{"compound": "Al-Nb co-doped m-Hf0.5Zr0.5O2 (P21/c), 12.5 cat% Al and 12.5 cat% Nb", "system": "no applied stress, one SQS realization with cell contents Hf12Zr12Al4Nb4O64", "method": "HSE06 on r2SCAN+rVV10 geometries", "remark": "not checked against measurements", "highest filled level relative to the polar Pca21 phase's (aligned at the anions) [eV]": 0.02, "lowest empty level relative to the polar Pca21 phase's (aligned at the anions) [eV]": -0.17}
{"compound": "non-polar orthorhombic Hf0.5Zr0.5O2 (space group Pbcn) co-doped with 12.5 cat.% Al and 12.5 cat.% Ta", "system": "no applied stress, one SQS realization with cell contents Hf12Zr12Al4Ta4O64", "method": "HSE06 on r2SCAN+rVV10 geometries", "remark": "not checked against measurements", "highest filled level relative to the polar Pca21 phase's (aligned at the anions) [eV]": -0.20, "lowest empty level relative to the polar Pca21 phase's (aligned at the anions) [eV]": -0.07}
{"compound": "HfO2 + 3.12 at.% In + 3.12 at.% Nb (cation basis), orthorhombic Pbca, antipolar", "system": "no applied stress, one SQS realization with cell contents Hf30InNbO64", "method": "HSE06 on r2SCAN+rVV10 geometries", "remark": "not checked against measurements", "highest filled level relative to the polar Pca21 phase's (aligned at the anions) [eV]": -0.12, "lowest empty level relative to the polar Pca21 phase's (aligned at the anions) [eV]": -0.03}
{"compound": "tetragonal (P42/nmc) HfO2 with Zr on 25% of the cation sites, with the dopants filling adjacent cation planes in turn, normal to the polar phase's a axis", "system": "stress-free, Hf24Zr8O64 cell", "method": "HSE06 on r2SCAN+rVV10 geometries", "remark": "not checked against measurements", "highest filled level relative to the polar Pca21 phase's (aligned at the anions) [eV]": -0.18, "lowest empty level relative to the polar Pca21 phase's (aligned at the anions) [eV]": 0.05}
{"compound": "vacancy-compensated Sr-doped ZrO2 (monoclinic, P21/c) with 3.12% Sr on cation sites and 1.56% vacancies on O sites", "system": "no applied stress, one SQS realization with cell contents Zr31SrO63", "method": "HSE06 on r2SCAN+rVV10 geometries", "remark": "not checked against measurements", "highest filled level relative to the polar Pca21 phase's (aligned at the anions) [eV]": 0.01, "lowest empty level relative to the polar Pca21 phase's (aligned at the anions) [eV]": 0.13}
{"compound": "tetragonal P42/nmc ZrO2 co-doped with Sc on 3.12% of cation sites and F on 1.56% of anion sites", "system": "no applied stress, one SQS realization with cell contents Zr31ScO63F", "method": "HSE06 on r2SCAN+rVV10 geometries", "remark": "not checked against measurements", "highest filled level relative to the polar Pca21 phase's (aligned at the anions) [eV]": -0.17, "lowest empty level relative to the polar Pca21 phase's (aligned at the anions) [eV]": -0.01}
{"compound": "t-phase HfO2 (space group P42/nmc) with 75 cation% Zr", "system": "no applied stress, one SQS realization with cell contents Zr24Hf8O64", "method": "HSE06 on r2SCAN+rVV10 geometries", "remark": "not checked against measurements", "highest filled level relative to the polar Pca21 phase's (aligned at the anions) [eV]": -0.21, "lowest empty level relative to the polar Pca21 phase's (aligned at the anions) [eV]": 0.01}
{"compound": "vacancy-compensated Mn-doped HfO2 (monoclinic, P21/c) with 3.12% Mn on cation sites and 1.56% vacancies on O sites", "system": "no applied stress, one SQS realization with cell contents Hf31MnO63", "method": "HSE06 on r2SCAN+rVV10 geometries", "remark": "not checked against measurements", "highest filled level relative to the polar Pca21 phase's (aligned at the anions) [eV]": -0.02, "lowest empty level relative to the polar Pca21 phase's (aligned at the anions) [eV]": 0.20}